With r2SCAN+rVV10, we obtain for the reaction O-AlMeCl* + OH → O-AlMe(OH)* + Cl (ligand's substitution by a radical; following O-H* + AlMe2Cl → O-AlMeCl* + CH4; the grafted Al is bonded to one O and one OH of the surface) on low-cristobalite SiO2(101) with 4.9 single silanol groups per square nanometre (surface supercell of 1.63 nm²) (remark: not checked against measurements; no saddle was found) a barrier height with respect to the start of the path of 0.00 eV and an E_a,overall incl. desorption (largest energy increase from any state to a later one) of 0.55 eV.